According to MACE-MPA-0 (machine-learned potential), the (110) surface of Mn2CoZn (space group P4mm) (slab thickness = 4.0 Å) has a surface energy γ of 1.63 J/m^2.